Simulation summary

Hf3Si3N8 (space group P31c); GGA-PBE (remark: doubtful: it includes the strain energy of another functional's geometry); formation energy: -1.26 eV per atom
CdTaVO6 (space group P-1), P-1 order with 33% unlike pairs; r²SCAN (remark: doubtful: it includes the strain energy of another functional's geometry); formation energy: -2.51 eV per atom
Cs₄V₂S₅ (space group Cm, #8); PET-OMat-S (machine-learned potential); formation energy: -0.92 eV per atom
ordered Co₂Si₀.₂₅Ge₀.₇₅ (space group P-6m2, #187); GGA-PBE; formation energy: -0.16 eV per atom
GaB₃N₂Sb₂ (space group P3m1, #156); PET-OMat-S (machine-learned potential) (remark: doubtful: it includes the strain energy of another functional's geometry); formation energy: 0.35 eV per atom
ordered RuGe₀.₂₅Si₀.₇₅ (space group R3, #146); GGA-PBE (remark: doubtful: it includes the strain energy of another functional's geometry); formation energy: -0.50 eV per atom
ordered InTe₀.₅Se₀.₂₅S₀.₂₅ (space group P3m1, #156); PET-OMat-S+D3(BJ) (machine-learned potential); formation energy: -0.38 eV per atom
ordered TaSi₀.₅Ge₁.₅ (space group Amm2, #38); PET-OMat-S (machine-learned potential); formation energy: -0.21 eV per atom